First-principles data

compound; system; method; gallium–oxygen separation along the bond to the leaving group [Å]
second intermediate in the aqueous cleavage of the Ga-O bond of Ga(OH)2(H2O)-OSi(OH)3 (a cluster model of a silicate of Ga) by H2O2 (keeping its O-O bond); "3 further explicit waters, etchant at 1 mol/L, a path on which the metal first binds the new group; at this point: with the bond whole and a new group other than water on the metal"; B3LYP-D4/C-PCM; 1.828
the third intermediate in the aqueous cleavage of the Ga-O bond of Ga(OH)2(H2O)-OSi(OH)3 (a cluster model of a silicate of Ga) by H3PO4; "3 further explicit waters, etchant at 1 mol/L, a path on which the metal first binds the new group; at this point: with the bond whole and a new group other than water on the metal"; B3LYP-D4/C-PCM; 2.077